At the sX-LDA level, Na3POS3 in Cmc21 shows a calculated largest eigenvalue gap in the neighborhood of the Fermi level of 3.452 eV and a calculated E_LUMO − E_HOMO of 3.452 eV.
At the EAM (force field) level, AuAg4 in R-3m shows an elastic stiffness constant C44 of 26.40 GPa, a Poisson's ratio ν_H in the Hill approximation of 0.369, a v_L (polycrystal) of 3.512 km/s, a polycrystalline transverse sound velocity of 1.600 km/s and a Debye characteristic temperature from elastic data of 208.9 K.